DFT results

compound & space group & system & functional & result & experiment \\
\hline
tetragonal InAlSe2 (indium aluminum selenide) & No. 140 & - & r2SCAN+rVV10 & density 4.91 g/cm3; energy relative to the most stable decomposition products 50 meV atom⁻¹; cohesive energy 3.73 eV/atom & - \\
orthorhombic SrLaGa3O7 (strontium lanthanum gallium oxide) & No. 35 & - & r2SCAN & density 5.25 g/cm3; energy relative to the most stable decomposition products -12 meV atom⁻¹; cohesive energy 5.50 eV/atom & SrLaGa3O7 (P-421m): density 5.25 g/cm³ (single crystal, 298 K, approximate, pink Er-doped crystal, specific gravity) \\
YZrN2 & R-3m & - & r2SCAN & density 6.57 g/cm3; energy relative to the most stable decomposition products -7 meV atom⁻¹; cohesive energy 6.82 eV/atom; DOS at the Fermi level 0.23 per eV per atom & - \\
monoclinic Ga35RuN36 (gallium ruthenium nitride) & No. 8 & - & r2SCAN & density 6.15 g/cm3; energy relative to the most stable decomposition products 48 meV atom⁻¹; cohesive energy 4.45 eV/atom & - \\
monoclinic LaSc3Te6 (lanthanum scandium telluride) & No. 11 & - & r2SCAN+rVV10 & density 5.76 g/cm3; energy relative to the most stable decomposition products 32 meV atom⁻¹; cohesive energy 4.72 eV/atom & - \\
CuCd2BSe4 & I-4 & - & r2SCAN+rVV10 & density 5.83 g/cm3; energy relative to the most stable decomposition products 49 meV atom⁻¹; cohesive energy 3.40 eV/atom & - \\
trigonal diniobium carbide (Nb2C) & No. 164 & - & r2SCAN+rVV10 & density 7.80 g/cm3; energy relative to the most stable decomposition products 11 meV atom⁻¹; cohesive energy 7.68 eV/atom; DOS at the Fermi level 0.28 per eV per atom & density 7.85 g/cm³ (Mo2C type, x-ray); Nb2C (hexagonal, P63/mmc): cohesive energy 8.1 eV per atom (atomization energy from thermochemical data at 298 K) \\
rhombohedral intermetallic CoRh4 & No. 166 & - & r2SCAN & density 11.76 g/cm3; energy relative to the most stable decomposition products 42 meV atom⁻¹; cohesive energy 5.27 eV/atom; DOS at the Fermi level 1.20 per eV per atom & - \\
NiFeS4 & P21/c & - & r2SCAN & density 4.74 g/cm3; energy relative to the most stable decomposition products 14 meV atom⁻¹; cohesive energy 3.98 eV/atom & - \\
orthorhombic Y2CdTe (yttrium cadmium telluride) & No. 63 & - & r2SCAN & density 6.13 g/cm3; energy relative to the most stable decomposition products 13 meV atom⁻¹; cohesive energy 3.86 eV/atom; DOS at the Fermi level 0.61 per eV per atom & - \\
L21 Co2TaGa & - & without spin polarization & r2SCAN & density 12.06 g/cm3; cohesive energy 5.26 eV/atom; DOS at the Fermi level 1.241 per eV per atom & - \\
monoclinic intermetallic Ba3PtGa2 & No. 15 & - & r2SCAN & density 6.21 g/cm3; energy relative to the most stable decomposition products 29 meV atom⁻¹; cohesive energy 3.54 eV/atom; DOS at the Fermi level 0.44 per eV per atom & - \\
Ir7Zn & Fm-3m & - & r2SCAN & density 20.74 g/cm3; energy relative to the most stable decomposition products 16 meV atom⁻¹; cohesive energy 6.46 eV/atom; DOS at the Fermi level 0.75 per eV per atom & - \\
TcFe14Co & Cmmm & - & r2SCAN & density 8.24 g/cm3; energy relative to the most stable decomposition products 44 meV atom⁻¹; cohesive energy 4.76 eV/atom; DOS at the Fermi level 0.78 per eV per atom & - \\
tetragonal intermetallic Sr2CuAl7 & No. 115 & - & r2SCAN+rVV10 & density 3.35 g/cm3; energy relative to the most stable decomposition products 45 meV atom⁻¹; cohesive energy 3.67 eV/atom; DOS at the Fermi level 0.26 per eV per atom & - \\
rhombohedral Al31WO48 (aluminum tungsten oxide) & No. 146 & - & r2SCAN & density 4.31 g/cm3; energy relative to the most stable decomposition products 43 meV atom⁻¹; cohesive energy 6.42 eV/atom & - \\